Q: What does DFT (PBE) give for ZrRu3C (space group Pm-3m)?
A: The N(E) within ~0.2 eV of EF is 0.311 states/eV per atom.

Task: estimate the AM05 result for C15 V₂Zr (space group Fd3̄m, cubic) (+1% (110) biaxial strain).
Answer: N(E) within ~0.2 eV of EF 1.905 states/eV per atom

Q: What does DFT (PBEsol) give for Ru₃LaSi₂ (space group P6/mmm, hexagonal)?
A: The N(E) within ~0.2 eV of EF is 0.879 states/eV per atom.

Task: estimate the revTPSS result for TiTaSiGe (space group Pmmm).
Answer: N(E) within ~0.2 eV of EF 0.477 states/eV per atom

Task: estimate the rev-vdW-DF2 result for Ge₂SbGaTe₅ (space group P3m1, trigonal) (-0.8% (0001) biaxial strain) (remark: doubtful).
Answer: N(E) within ~0.2 eV of EF 0.319 states/eV per atom and strain energy per atom 0.857 meV atom⁻¹

Q: What does DFT (PBEsol) give for RuTi (space group R3̄m, rhombohedral)?
A: The N(E) within ~0.2 eV of EF is 0.795 states/eV per atom and the average band velocity magnitude at EF is 5.250 10⁵ m/s.

Q: What does DFT (PBE) give for FeRuBi₂O₆ (space group P4/mmm, tetragonal)?
A: The N(E) within ~0.2 eV of EF is 0.410 states/eV per atom, the spin polarization ratio near the Fermi energy is -48.53 % and the maximum atom-resolved spin moment is 3.479 μB.

Q: What does optB88-vdW give for NbSi₃C₄ (space group P3m1, trigonal)?
A: The N(E) within ~0.2 eV of EF is 0.419 states/eV per atom.

Q: What does DFT (PBE) give for Ta₄HfC₅ (space group R3̄m, rhombohedral) (-0.5% (0001) biaxial strain)?
A: The N(E) within ~0.2 eV of EF is 0.274 states/eV per atom.

Task: estimate the revTPSS result for Ga₃NPAs (space group P3m1, trigonal) (same cell size and shape as Al₃NPAs).
Answer: N(E) within ~0.2 eV of EF 0.085 states/eV per atom

Task: estimate the DFT (PBEsol) result for delta-FeSe (+1.5% (0001) biaxial strain).
Answer: N(E) within ~0.2 eV of EF 1.083 states/eV per atom, average band velocity magnitude at EF 3.049 10⁵ m/s, spin polarization ratio near the Fermi energy -43.82 % and maximum atom-resolved spin moment 2.386 μB

Task: estimate the vdW-DF-cx result for Ti₃LiS₆ (space group P3̄m1, trigonal) (+2% (0001) biaxial strain).
Answer: N(E) within ~0.2 eV of EF 0.406 states/eV per atom

Task: estimate the PW91 result for HfN (space group F-43m) (+2.4% biaxial strain in the (001) plane).
Answer: N(E) within ~0.2 eV of EF 0.339 states/eV per atom, average band velocity magnitude at EF 7.188 10⁵ m/s, strain energy per atom 15.42 meV atom⁻¹ and average in-plane stress (tensile positive) 6.832 GPa

Task: estimate the DFT (PBE) result for SnSrP (space group P4/nmm, tetragonal).
Answer: N(E) within ~0.2 eV of EF 0.275 states/eV per atom

Q: What does AM05 give for PtCo₃Fe₄ (space group P4/mmm, tetragonal)?
A: The N(E) within ~0.2 eV of EF is 0.720 states/eV per atom, the spin polarization ratio near the Fermi energy is -54.67 % and the maximum atom-resolved spin moment is 2.773 μB.

Q: What does rev-vdW-DF2 give for Ti₃SSe₅ (space group P3m1, trigonal)?
A: The N(E) within ~0.2 eV of EF is 0.297 states/eV per atom.